antifluorite Na2Se [Fm-3m] | derived from G0W0 with the Bethe-Salpeter equation (from r2SCAN) | calculated mismatch between the optical gap and 5.2 eV: 1.31 eV
MgAl2H8 [P-3m1] | derived from G0W0 with the Bethe-Salpeter equation (from r2SCAN) | calculated mismatch between the optical gap and 5.2 eV: 1.58 eV